karelianite (vanadium sesquioxide), (10-11) slab, slab thickness = 7.9 Å by r²SCAN (remark: doubtful) → mean distance to the nearest neighbour 1.866 Å, distance between the film's outermost nuclei 7.811 Å, shortest distance between two atoms 1.780 Å
Cu8 Mg3 Y1 in P1 by r²SCAN → lattice constant a 4.976 Å, lattice constant b 4.983 Å, lattice constant c 8.704 Å
tetragonal red lead, calcium atom occupying a lead lattice site (3-fold site), 1 in every 12 substituted by PBEsol → substitution energy -3.26 eV
(010)-oriented Ag3 Au1 Mg1 surface in Cmcm, slab thickness = 10.4 Å by MS-PBEl → work function 4.07 eV
ordered K₀.₈Na₀.₂At in R-3m, neutral astatine vacancy (site 2 of 3), 30-atom simulation cell by HSE06 → calculated widest gap near the Fermi level 2.953 eV, calculated gap between filled and empty levels 0.000 eV
ordered PbSe₀.₅Te₀.₅ in P2/m by rVV10 → calculated gap between filled and empty levels 0.368 eV
Ga1 In3 Rh3 in R-3m by HSE06 → energy of formation -0.59 eV/atom
ordered Ge₁.₅Si₃.₅C in P3m1, neutral carbon self-interstitial, 36-atom simulation cell by HSE06 (remark: doubtful: the cells may differ in a second way, such as a distortion that only some of them made, so their differences needn't come from the stated change) → density of states within about 0.4 eV of the Fermi level 0.094 states/eV per atom
Ag2 Cu2 Ir2 Ni1 in Cm by PBEsol → calculated band gap 0.00 eV
Ba1 O8 P2 Ti1 in P-3 by LDA (remark: doubtful) → mean electron mass 3.33 m_e
Ti5Rh in P4/mmm by r²SCAN → lattice constant a 3.032 Å, lattice constant c 10.66 Å
Al3 Ge2 Mn1 Y3 in P-62m, neutral yttrium vacancy, 27-atom simulation cell by SOGGA (remark: not the ground state; doubtful) → net spin moment of the cell 6.808 μB
Sc4FeRh3 in I4/mmm by MS-B86bl → density of states within about 0.4 eV of the Fermi level 0.406 states/eV per atom
Au2 Zn3 in P-3m1, nickel atom occupying a gold lattice site, 1 in every 18 substituted by HISS → density of states within about 0.4 eV of the Fermi level 0.307 states/eV per atom
NpCl₃ (neptunium trichloride) in P6₃/m by r²SCAN → net moment 1.00 μB/atom
FrK2H3 in P-3m1 by r²SCAN (remark: doubtful) → mean electron mass 0.52 m_e
TiTa2NbC4 in P4mm, (110) surface, 4.4 Å film by BEEF-vdW → calculated band gap 0.00 eV
Ag1 Pd2 Sr2 in P4/mbm by TM (remark: doubtful: it includes the strain energy of another functional's geometry) → energy of formation -0.30 eV/atom
Ir1 Pt1 Te6 in R-3, iron atom occupying an iridium lattice site, 1 in every 4 substituted by r²SCAN+rVV10 → density of states within about 0.4 eV of the Fermi level 0.411 states/eV per atom
β1-trinickel silicide, beryllium atom occupying a nickel lattice site, 1 in every 24 substituted by r²SCAN → density of states within about 0.4 eV of the Fermi level 0.449 states/eV per atom
Ag2 Cd1 S4 Si1 in I-42m by r²SCAN+SOC → mean electron mass 0.21 m_e
Si2 Te1 in Cmcm, sheet, 2L by HLE17 → calculated smallest direct gap 0.445 eV
Al1 La2 O6 Sc1 in P2₁/c, germanium atom occupying an aluminum lattice site, 1 in every 4 substituted by HSE06 → calculated widest gap near the Fermi level 5.280 eV, calculated gap between filled and empty levels 0.000 eV
Fe4CoAl2 in R-3m by vdW-DF2 → calculated band gap 0.00 eV
ordered Sr₄As₀.₅P₂.₅ in I-4 by r²SCAN+rVV10 → density of states within about 0.4 eV of the Fermi level 0.849 states/eV per atom
Ag2 Mg3 Rh1 in P4/mmm by HSE06 → density of states within about 0.2 eV of the Fermi level 0.242 states/eV per atom
Mg3La2Zn3 in R3m, (11-20) surface, 12.5 Å film by r²SCAN+SOC → work function 3.44 eV
(010)-oriented Ca3 Zn4 surface in Immm, slab thickness = 4.4 Å by PBEsol → calculated band gap 0.00 eV
(010)-oriented Fe2 Mn1 Ni3 surface in Amm2, slab thickness = 6.9 Å by LDA → work function 4.45 eV
Mo1 S1 Se1 in Pmma, sheet, 1L by rev-vdW-DF2 → electron affinity 4.23 eV
(101)-oriented Ag4 Ca1 Zn2 surface in I4/mmm, slab thickness = 12.5 Å by r²SCAN → work function 4.17 eV
C8 Nb1 Ta4 V3 in Pmm2, germanium atom occupying a carbon lattice site (site 4 of 6), 1 in every 16 substituted by r²SCAN → substitution energy 4.25 eV